DFT results

reaction Ru(acac)2(CO)2* + O* → Ru(acac)2(CO)* + CO2* on Ru(0001), acac: acetylacetonate by optB88-vdW//rev-vdW-DF2 (remark: the same calculation in rev-vdW-DF2 missed its lab check; only an estimate, as no saddle converged) -> ETS − EIS, with the reactants adsorbed separately as the initial state 1.10 eV
surface reaction RuH2(PF3)4* + H* → RuH(PF3)4* + H2* on the Ru/Si-terminated (110) surface of CsCl-type RuSi by rev-vdW-DF2 (remark: this method missed its lab check; only an estimate, as no saddle converged) -> ETS − EIS, with the reactants adsorbed separately as the initial state 0.33 eV
formation of Hhfac* and NH2* from hfac* and NH3* on Rh(111), Hhfac: hexafluoroacetylacetone (enol), hfac: hexafluoroacetylacetonate by r2SCAN+rVV10//rev-vdW-DF2 (remark: the same calculation in rev-vdW-DF2 missed its lab check; a lower minimum lies just before the saddle; the slab's lower magnetic state isn't used) -> ETS − EIS, with the reactants adsorbed separately as the initial state 0.87 eV
surface step CH3C(O)2CHC(CH2)O* + O* → CH3C(O)2CHC(CH)O* + OH* on the (110) face of molybdenum by r2SCAN+rVV10//rev-vdW-DF2 (remark: the same calculation in rev-vdW-DF2 missed its lab check) -> ETS − EIS, with the reactants adsorbed separately as the initial state 1.58 eV
reaction Ti(CH3)* + H* → Ti* + CH4* on N/Ti-terminated TiN(100) by r2SCAN+rVV10//rev-vdW-DF2 (remark: the same calculation in rev-vdW-DF2 missed its lab check; the saddle is only one stage's, and another may be higher; a lower minimum lies just before the saddle; DFT didn't follow the whole path) -> ETS − EIS, with the reactants adsorbed separately as the initial state 0.46 eV
step Si2H6* + Cl* → SiH3SiH2* + HCl* on CoSi2(111) with Si termination by optB88-vdW//rev-vdW-DF2 (remark: the same calculation in rev-vdW-DF2 missed its lab check; an adsorbed state has a lower form, perhaps behind a barrier; a lower minimum lies just before the saddle; DFT didn't follow the whole path) -> ETS − EIS, with the reactants adsorbed separately as the initial state 1.01 eV
the reaction Al(N(CH3)2)3* + Ti(N(CH3)2)2Cl2* → Al(N(CH3)2)3Cl* + Ti(N(CH3)2)2Cl* on Al-terminated γ-TiAl(110) by optB88-vdW//rev-vdW-DF2 (remark: the same calculation in rev-vdW-DF2 missed its lab check) -> ETS − EIS, with the reactants adsorbed separately as the initial state 1.48 eV
conversion of adsorbed TaI5 and adsorbed SiI3 into adsorbed TaI4 and adsorbed SiI4 on Si-terminated TaSi2(10-12) by optB88-vdW//rev-vdW-DF2 (remark: the same calculation in rev-vdW-DF2 missed its lab check; close to its periodic image, so may depend on the cell's size; a lower path, on which other bonds change too, may exist; the barrier may be far too high, as the path may not begin at the reactant's lowest pose; further bonds break past the saddle) -> ETS − EIS, with the reactants adsorbed separately as the initial state 0.64 eV
reaction NiCl2* + SiI3* → NiCl* + SiClI3* on Ni-terminated δ-Ni2Si(100) (axes b < a < c) by RPBE//rev-vdW-DF2 (remark: the path may rise further; only an estimate, as no saddle converged; further bonds break past the saddle) -> ETS − EIS, with the reactants adsorbed separately as the initial state 1.32 eV
the reaction Al(CH3)3Cl* + Rh(CO)2* → Al(CH3)2Cl* + Rh(CH3)(CO)2* on Al/Rh-terminated RhAl(110) by rev-vdW-DF2 (remark: this method missed its lab check; a pose with a barely broken bond is lower) -> ETS − EIS, with the reactants adsorbed separately as the initial state 0.71 eV
reaction SiH4* + Cl* → SiH3* + HCl* on Si-terminated ZrSi2(021) (axes c < a < b) by r2SCAN+rVV10//rev-vdW-DF2 (remark: the same calculation in rev-vdW-DF2 missed its lab check; probably too high; only an estimate, as no saddle converged) -> ETS − EIS, with the reactants adsorbed separately as the initial state 1.44 eV
reaction SiCH3* + H* → CH4* + Si* on Si-terminated TiSi(210) (axes b < c < a) by rev-vdW-DF2 (remark: this method missed its lab check; a lower path, on which other bonds change too, may exist) -> ETS − EIS, with the reactants adsorbed separately as the initial state 2.09 eV
reaction of adsorbed WOCl4 with adsorbed AlH2 to form adsorbed WOCl3 and AlH2Cl on W(110) by optB88-vdW//rev-vdW-DF2 (remark: the same calculation in rev-vdW-DF2 missed its lab check; close to its periodic image, so may depend on the cell's size; the barrier may be far too high, as the path may not begin at the reactant's lowest pose; only an estimate, as no saddle converged) -> ETS − EIS, with the reactants adsorbed separately as the initial state 0.60 eV
the reaction 2 NH* → NH2* + N* on Mo/N-terminated β-Mo2N(001) by rev-vdW-DF2 (remark: this method missed its lab check; a much lower path may exist) -> ETS − EIS, with the reactants adsorbed separately as the initial state 2.13 eV
Langmuir–Hinshelwood step Ni(CH2CHCH2)* + H* → Ni* + CH3CHCH2* on Si-terminated NiSi2(111) by r2SCAN+rVV10//rev-vdW-DF2 (remark: the same calculation in rev-vdW-DF2 missed its lab check; the saddle is only one stage's, and another may be higher; DFT didn't follow the whole path) -> ETS − EIS, with the reactants adsorbed separately as the initial state 2.29 eV
conversion of adsorbed AlH3F and adsorbed TiF3 into adsorbed TiHF3 and adsorbed AlH2F on Al-terminated Al3Ti(110) by rev-vdW-DF2 (remark: this method missed its lab check) -> ETS − EIS, with the reactants adsorbed separately as the initial state 0.29 eV
surface step CCHCH2CHCCHCH2CO* + O* → CCHCH2CHCCCH2CO* + OH* on the (111) face of iridium by RPBE//rev-vdW-DF2 (remark: the barrier may be too low, as DFT didn't follow the whole path) -> ETS − EIS, with the reactants adsorbed separately as the initial state 1.25 eV
the reaction Al(N(CH3)2)2* + RuCl4* → Al(N(CH3)2)2Cl* + RuCl3* on Al-terminated RuAl(100) by RPBE//rev-vdW-DF2 (remark: close to its periodic image, so may depend on the cell's size) -> ETS − EIS, with the reactants adsorbed separately as the initial state 0.40 eV
reaction TiF4* + H* → TiF3* + HF* on Si-terminated C54-TiSi2(111) by rev-vdW-DF2 (remark: this method missed its lab check; the saddle is only one stage's, and another may be higher; DFT didn't follow the whole path) -> ETS − EIS, with the reactants adsorbed separately as the initial state 1.47 eV
conversion of surface-bound Me-amd and NH3 into surface-bound HMe-amd and NH2 on nickel (111), HMe-amd: N,N'-dimethylacetamidine, Me-amd: N,N'-dimethylacetamidinate by optB88-vdW//rev-vdW-DF2 (remark: the same calculation in rev-vdW-DF2 missed its lab check) -> ETS − EIS, with the reactants adsorbed separately as the initial state 0.85 eV
the reaction Ni(tmeda)Cl2* + AlI2* → Ni(tmeda)Cl* + AlClI2* on Al/Ni-terminated NiAl(110), tmeda: tetramethylethylenediamine by RPBE//rev-vdW-DF2 (remark: further bonds break past the saddle) -> ETS − EIS, with the reactants adsorbed separately as the initial state 0.21 eV
the reaction H2O* + I* → HI* + OH* on Si-terminated tetragonal MoSi2(112) by optB88-vdW//rev-vdW-DF2 (remark: the same calculation in rev-vdW-DF2 missed its lab check) -> ETS − EIS, with the reactants adsorbed separately as the initial state 0.33 eV
surface step AlH3I* + ScI2* → AlH2I* + ScHI2* on the Al/Sc-terminated (111) face of Al3Sc by r2SCAN+rVV10//rev-vdW-DF2 (remark: the same calculation in rev-vdW-DF2 missed its lab check; a pose with a barely broken bond is lower; the barrier may be too low, as DFT didn't follow the whole path; a lower minimum lies just before the saddle; the top lies below the separated reactants or products) -> ETS − EIS, with the reactants adsorbed separately as the initial state -0.75 eV
step Ta(CH3)Br4* + H* → TaBr4* + CH4* on Al3Ta(110) with Al termination by RPBE//rev-vdW-DF2 (remark: a lower minimum lies just before the saddle) -> ETS − EIS, with the reactants adsorbed separately as the initial state 0.53 eV
the reaction NbI5* + SiCl3* → NbI4* + SiCl3I* on Si-terminated NbSi2(10-12) by r2SCAN+rVV10//rev-vdW-DF2 (remark: the same calculation in rev-vdW-DF2 missed its lab check; further bonds break past the saddle) -> ETS − EIS, with the reactants adsorbed separately as the initial state 0.42 eV
reaction Sc(Me-amd)* + H* → Sc* + HMe-amd* on Sc/Si-terminated ScSi(010) (axes c < a < b), HMe-amd: N,N'-dimethylacetamidine, Me-amd: N,N'-dimethylacetamidinate by optB88-vdW//rev-vdW-DF2 (remark: the same calculation in rev-vdW-DF2 missed its lab check; the program warned about an electronic state) -> ETS − EIS, with the reactants adsorbed separately as the initial state 2.77 eV